Computed values

* SnAlBaH (space group No. 156): PET-OMat-S (machine-learned potential) second-order elastic constant C44 32.54 GPa, Voigt-Reuss-Hill Poisson ratio ν_VRH 0.188, polycrystalline longitudinal elastic wave velocity vl 4.071 km s⁻¹, transverse wave speed cT in a polycrystalline solid 2.524 km s⁻¹, Debye temperature ΘD from the average sound velocity 284.5 K
* Cu4Co3 (space group No. 146): MACE-MPA-0 (machine-learned potential) second-order elastic constant C44 59.54 GPa, highest Γ-point phonon frequency of the simulation cell 226.0 cm⁻¹, Voigt-Reuss-Hill Poisson ratio ν_VRH 0.305, polycrystalline longitudinal elastic wave velocity vl 5.214 km s⁻¹, transverse wave speed cT in a polycrystalline solid 2.760 km s⁻¹, Debye temperature ΘD from the average sound velocity 406.9 K
* MoWTaSi6 (space group No. 107): PET-MAD-S 1.6 (machine-learned potential) second-order elastic constant C44 190.7 GPa, Voigt-Reuss-Hill Poisson ratio ν_VRH 0.155, polycrystalline longitudinal elastic wave velocity vl 6.889 km s⁻¹, transverse wave speed cT in a polycrystalline solid 4.402 km s⁻¹, Debye temperature ΘD from the average sound velocity 603.3 K
* Pd2Nb3 (space group No. 139): SevenNet-l3i5 (machine-learned potential) second-order elastic constant C44 48.47 GPa, Voigt-Reuss-Hill Poisson ratio ν_VRH 0.443, polycrystalline longitudinal elastic wave velocity vl 4.752 km s⁻¹, transverse wave speed cT in a polycrystalline solid 1.520 km s⁻¹, Debye temperature ΘD from the average sound velocity 200.7 K; vs observed: Nb0.6Pd0.4 (alloy, α-Mn type, I-43m): Debye temperature = 333 K
* SrGa2S4 (space group I422): PET-OMat-S (machine-learned potential) second-order elastic constant C44 19.01 GPa, highest Γ-point phonon frequency of the simulation cell 379.6 cm⁻¹, Voigt-Reuss-Hill Poisson ratio ν_VRH 0.254, polycrystalline longitudinal elastic wave velocity vl 4.251 km s⁻¹, transverse wave speed cT in a polycrystalline solid 2.440 km s⁻¹, Debye temperature ΘD from the average sound velocity 278.5 K
* Sc3Hf5P8 (space group R-3m): PET-OMat-S (machine-learned potential) second-order elastic constant C44 102.7 GPa, Voigt-Reuss-Hill Poisson ratio ν_VRH 0.250
* Al4PAs2Sb (space group No. 82): GFN1-xTB (tight binding) second-order elastic constant C44 36.29 GPa, highest Γ-point phonon frequency of the simulation cell 400.4 cm⁻¹, Voigt-Reuss-Hill Poisson ratio ν_VRH 0.326, Vickers hardness HV from an empirical formula 4.170 GPa, polycrystalline longitudinal elastic wave velocity vl 5.292 km s⁻¹, transverse wave speed cT in a polycrystalline solid 2.690 km s⁻¹
* Cu4Ni2Pt (space group No. 160): EAM (force field) second-order elastic constant C44 47.54 GPa, Voigt-Reuss-Hill Poisson ratio ν_VRH 0.327
* Ga4CuY5 (space group No. 123): PET-OMAD-S (machine-learned potential) second-order elastic constant C44 48.33 GPa, Voigt-Reuss-Hill Poisson ratio ν_VRH 0.298, polycrystalline longitudinal elastic wave velocity vl 4.258 km s⁻¹, transverse wave speed cT in a polycrystalline solid 2.283 km s⁻¹, Debye temperature ΘD from the average sound velocity 272.5 K
* TaNbW4Mo2 (space group P-4m2): SevenNet-l3i5 (machine-learned potential) second-order elastic constant C44 59.82 GPa, Voigt-Reuss-Hill Poisson ratio ν_VRH 0.398
* Cd3MgSTe3 (space group No. 156): PET-MAD-S 1.6 (machine-learned potential) second-order elastic constant C44 10.86 GPa, Voigt-Reuss-Hill Poisson ratio ν_VRH 0.354, polycrystalline longitudinal elastic wave velocity vl 3.425 km s⁻¹, transverse wave speed cT in a polycrystalline solid 1.629 km s⁻¹, Debye temperature ΘD from the average sound velocity 171.9 K
* ZnAgAsO4 (space group No. 82): LDA (remark: doubtful: it relaxed to a cell whose proportions differ from the given one's by over 8%) second-order elastic constant C44 16.44 GPa, Voigt-Reuss-Hill Poisson ratio ν_VRH 0.389, polycrystalline longitudinal elastic wave velocity vl 3.152 km s⁻¹, transverse wave speed cT in a polycrystalline solid 1.343 km s⁻¹, Debye temperature ΘD from the average sound velocity 191.0 K